Computed values

Compound	Symmetry	Functional	Enthalpy of formation [eV per atom]
Ta3V5Ru16ZnSi7	I-4m2	DFT (r2SCAN)	-0.62